Calculated properties

zinc-blende gallium(III) arsenide (F-43m), Pt_i, charge +1, spin 1/2, about C1 symmetry, nucleus: As with 4 Ga at 2.45 to 2.46 Å, 3.77 Å from the atom with the most spin
functional: HSE06
remark: the isotropic part lacks core polarization; in a test radical the isotropic part was over 25% off the all-electron value
⁷⁵As isotropic hfcc: 23.5 MHz
b(⁷⁵As) (anisotropic hf term, A∥ = a + 2b): 6.28 MHz